{"compound": "SiH3SiH2SiH2 on Si-terminated C54 TiSi2(111) with 8.8 preadsorbed Si atoms per nm²", "system": "simulation cell of 1.36 nm² in the surface plane", "method": "r²SCAN+rVV10//rev-vdW-DF2", "remark": "the same calculation in rev-vdW-DF2 missed its lab check on clean surfaces", "reaction energy of formation from gaseous SiH4 and gaseous H2 [eV]": -0.77, "change in adsorption energy relative to the clean surface (positive = weaker binding) [eV]": 0.03}
{"compound": "PF3 adlayer on the Al/Rh-terminated RhAl(110) surface", "system": "simulation cell of 1.01 nm² in the surface plane", "method": "optB88-vdW//rev-vdW-DF2", "remark": "not checked against measurements", "adsorption energy per adsorbate averaged over the adlayer, 1.0 per square nanometre, negative if bound [eV]": -1.70, "adsorption energy per adsorbate averaged over the adlayer, 2.0 per square nanometre, negative if bound [eV]": -1.71, "adsorption energy per adsorbate averaged over the adlayer, 3.0 per square nanometre, negative if bound [eV]": -1.74, "adsorption energy per adsorbate averaged over the adlayer, 4.0 per square nanometre, negative if bound [eV]": -1.75, "adsorption energy per adsorbate averaged over the adlayer, 4.9 per square nanometre, negative if bound [eV]": -1.49, "adsorption energy per adsorbate averaged over the adlayer, 5.9 per square nanometre, negative if bound [eV]": -1.19}
{"compound": "α-cristobalite SiO2(101) with 4.9 single silanols per nm²", "system": "reaction O-Hf(NEtMe)3* + OH → O-Hf(NEtMe)2(OH)* + NEtMe (ligand's substitution by a radical; following O-H* + Hf(NEtMe)4 → O-Hf(NEtMe)3* + HNEtMe; the grafted Hf is bonded to one O and one OH of the surface), 1.63 nm² cell", "method": "r²SCAN+rVV10", "length of the newly formed Hf-O bond in the product [Å]": 2.01}
{"compound": "post-reaction complex in the gas-phase reaction of CH3CH2OH with Si(OCH3)(OSiH3)3 to give CH3OH and Si(OSiH3)3(OCH2CH3)", "system": "singlet; second reactant: a molecular model of a methoxy group; surface modeled: silica", "method": "ωB97X-D3(BJ)", "S − ΣS(free reactants) at 298 K, 1 bar [J/(mol K)]": -190.8, "sum of Hirshfeld charges on the atoms of the first reactant [e]": 0.07}
{"compound": "adsorbate-free Cu(111) surface", "system": "ordered monolayer of the thiol C6H6S (R-SH → RS* + ½ H2, R = phenyl), areal density 3.64 nm⁻², 1-molecule supercell", "method": "BEEF-vdW on rev-vdW-DF2 geometries", "remark": "this kind of calculation missed its lab check; without the metal adatoms that real thiolates bind; such changes were mostly too negative", "Φ_coated − Φ_uncoated [eV]": -0.84}
{"compound": "uncovered (111) face of CoSi2 with a terminal silicon–cobalt–silicon trilayer", "system": "Ti atom (in Cl3Ti; bonded to 3 Cl, and to 4 Si and 3 Co of the surface) of reacted TiCl4 (split into Cl3Ti (on Co and Si) and Cl (on Co and Si)), θ = 0.91 nm⁻²", "method": "r²SCAN ΔSCF on r²SCAN+rVV10 geometries", "remark": "its lab check passed, but had no case like this; its calibration, in a metal, may not carry over; other products may be lower; less sure for a transition metal in a compound", "binding energy Eb of the titanium 2p3/2 level with respect to the Fermi energy after calibration to one experimental line [eV]": 454.79}
{"compound": "anatase TiO2 with 2 Ga for Ti and 1 Mo for Ti in 8 formula units", "system": "lowest arrangement found, stress-free", "method": "DFT-LDA", "remark": "the same calculation in r2SCAN+rVV10 missed its lab check; these methods wrongly put other TiO2 phases below rutile", "relative phase energy E − E(rutile) [meV per formula unit]": 13.2}
{"compound": "Mo(N(CH3)2)3 adsorbed on Si-terminated Mo5Si3(110)", "method": "optB88-vdW//rev-vdW-DF2", "remark": "the same calculation in rev-vdW-DF2 missed its lab check", "formation energy referenced to solid Mo and gas-phase CH4, NH3 and H2 [eV]": 4.36}
{"compound": "AlN(0001), with NH2 on three in four of the top Al atoms and NH3 on the rest, carrying the product of N-H* + Mo(NtBu)2(NMe2)2 → N-Mo(NtBu)2(NMe2)* + HNMe2", "system": "reaction Mo(NtBu)2(NMe2)* + H2 → MoH(NtBu)(NHtBu)(NMe2)*, 1.00 nm² cell, gas at 10 Pa", "method": "transition-state theory on HSE06-D3(BJ)//r²SCAN+rVV10", "remark": "not checked against measurements; the polar slab has an unscreened field; the precursor's own reaction is doubtful; the product can fall back, so it assumes a further step that takes 1 s; with estimated vibrations", "log10 of the net rate per site in s⁻¹ at 150 °C, ignoring competing reactions": -19.4, "log10 of the net rate per site in s⁻¹ at 250 °C, ignoring competing reactions": -17.8, "log10 of the net rate per site in s⁻¹ at 350 °C, ignoring competing reactions": -16.8, "log10 of the net rate per site in s⁻¹ at 450 °C, ignoring competing reactions": -16.1}
{"compound": "gaseous Al(Me-amd)I2", "system": "10 Pa in 100 Pa of N2, Me-amd: N,N'-dimethylacetamidinate", "method": "unimolecular rate theory on ωB97M-V//PBE0-D3(BJ)", "remark": "this method missed its lab check on main-group rates", "log10 of the upper limit to the total single-step unimolecular decomposition rate in s⁻¹ at 100 °C": -23.1, "log10 of the upper limit to the total single-step unimolecular decomposition rate in s⁻¹ at 200 °C": -15.3, "log10 of the upper limit to the total single-step unimolecular decomposition rate in s⁻¹ at 300 °C": -10.2, "log10 of the upper limit to the total single-step unimolecular decomposition rate in s⁻¹ at 400 °C": -6.6, "conservative (lower-bound) decomposition temperature, total one-step unimolecular rate of 0.01 s⁻¹ [°C]": 595}
{"compound": "the reactant complex of the gas-phase ligand exchange Ru(C2H5)Cp(CO)2 + Al(CH3)2Cl → RuCpCl(CO)2 + Al(C2H5)(CH3)2", "system": "singlet", "method": "ωB97X-D3(BJ)", "S − ΣS(free reactants) at 298 K, 1 bar [J/(mol K)]": -180.5, "length of the extra oxygen-aluminum bond connecting the two reaction partners [Å]": 2.12, "MBO(O–Al) for the additional bond between reactants 1 and 2": 0.31, "sum of Hirshfeld charges on the atoms of the first reactant [e]": 0.22}
{"compound": "gas-phase ion-pair formation e⁻ + BCl(OEt) → BCl⁻ + OEt⁺ (rearranged) + e⁻", "method": "ωB97M-V//ωB97X-D3(BJ)", "remark": "not checked against measurements", "0 K thermochemical threshold energy [eV]": 10.40}